| formula | symmetry | theory | computed Eg [eV] |
|---|---|---|---|
| Mg2GeZn2O5 | R3m | hybrid DFT (HSE06) | 1.3 |